[rev-vdW-DF2//r2SCAN+rVV10] dehydroxylated α-quartz SiO2(0001) with siloxane bridges, etch step (*O)3SiF + H2O(g) → (*O)2SiF(OH) + *OH (H2O breaking the Si-O back bond; once the site has reacted with 1 HF), cell area 1.44 nm² (remark: r2SCAN+rVV10 missed its lab check on barriers): activation barrier (from the adsorbed state) = 1.19 eV, transition-state energy (relative to the separated reactants) = 0.94 eV, reverse barrier = 0.86 eV, overall barrier (largest rise from any state to a later one) = 1.19 eV
[HSE06-D3(BJ)//r2SCAN+rVV10] Ge(110) with a single hydrogen atom chemisorbed on each first-layer germanium atom, etch step (*Ge)(*GeH)2Ge• + SF4(g) → (*Ge)(*GeH)2GeF + SF3(g) (the dangling bond taking F from SF4), cell area 1.36 nm² (remark: this method missed its lab check on barriers; semilocal DFT tends to lower or remove radicals' barriers): activation barrier (from the adsorbed state) = 0.56 eV, transition-state energy (relative to the separated reactants) = 0.26 eV, overall barrier (largest rise from any state to a later one, desorption included) = 0.56 eV